First-principles data

## fcc iridium, Li_Ir center
r2SCAN results
remark: the same calculation in PBEsol missed its lab check
relaxation volume: -2.6 Å³
slope of the formation energy with tensile biaxial strain in the (111) plane: 92 meV/%
slope of the formation energy with tensile strain under uniaxial stress along [100]: 27 meV/%

## polar orthorhombic (Pca21) ZrO2 with Sc on 12.5% of the cation sites and F on 6.25% of the anion sites, no applied stress, one SQS realization with cell contents Zr28Sc4O60F4
r2SCAN results
mean static permittivity (at fixed strain): 23.9
static permittivity along the long axis a (at fixed strain): 20.7
static permittivity along b (at fixed strain): 25.0
static permittivity along the polar axis c (at fixed strain): 26.1